Calculated properties

Compound  Space group  Case  Functional  Remark  Result  experiment
AgCo3  Pmmm, orthorhombic  -  PET-OMat-S (machine-learned potential)  without LO-TO splitting  highest Γ-point phonon frequency 252 cm^-1  -
CoIrNi2Si4  Pm  -  GFN1-xTB (tight binding)  doubtful: it relaxed to a cell whose proportions differ from the given one's by over 8%  lowest q = 0 optical phonon frequency ν_opt (minus sign if imaginary) 88.99 cm^-1  -
CoCuZr2  Pm, monoclinic  +1.5% strain applied along the [001] axis  PBEsol  doubtful  maximum first-shell bond length around cobalt 2.764 Å  -
C6Ta5Zr  P-3m1, trigonal  +1% strain applied along the [11-20] axis  r2SCAN  -  mean transverse strain ε_trans -0.231 %  -
GeO4Zr  P-4m2, tetragonal  -  r2SCAN  -  calculated minimum vertical band gap 1.627 eV  -
Al3Ta  I4/mmm, tetragonal  at the lattice parameters of HfAl3  WC  -  density of states N(E) averaged over approximately E_F ± 0.2 eV 0.207 states/eV per atom; mean Fermi speed 3.479 10⁵ m/s  -
Sb2Se3  Pnma  -1.5% biaxial strain in the (100) plane  PET-MAD-S 1.6+D3(BJ) (machine-learned potential)  -  strain energy E_s 2.397 meV atom⁻¹; mean in-plane stress σ_∥ (positive = tensile) -0.916 GPa  -
O7ScTi2Y  C2, monoclinic  -  SevenNet-l3i5 (machine-learned potential)  -  enthalpy of formation -3.31 eV atom⁻¹  -
LiPt2  Fd-3m, cubic  -  PET-OMAD-S (machine-learned potential)  -  G_Hill 81.13 GPa; VRH Young's modulus 207.5 GPa; C11 230.8 GPa; C12 119.3 GPa; C44 104.3 GPa; Hill-averaged Poisson ratio 0.279  -
B1 BrRb  -  (110) biaxial strain, ε = -1.5%  PBE0@PBE  -  calculated band gap 6.09 eV  unstrained BrRb (Fm-3m): band gap 7.7 eV (single crystal)
Hf3S4Se2  P-3m1, trigonal  +0.75% [0001]/[1-100] shear strain  rev-vdW-DF2  -  strain energy E_s 0.074 meV atom⁻¹; shear stress 0.082 GPa  -
MgCdZnO3  P3m1  -0.75% uniaxial strain along [1-100]  PBE  -  mean transverse strain ε_trans 0.241 %  -